| compound | case | theory | remark | overall reaction energy, separated reactants to separated products [eV] |
|---|---|---|---|---|
| bare tungsten(110) | reaction [C2H5O]* + Hf(NMe2)4 → NMe2* + [C2H5O]Hf(NMe2)3 (Hf(NMe2)4 = tetrakis(dimethylamido)hafnium) at a full inhibitor layer of ethanol (bound by EtOH → C2H5O* + ½ H2; 6.7 per nm²), slab cell with a surface area of 1.48 nm² | r²SCAN+rVV10 | not checked against measurements; the separated products may be too high | 0.94 |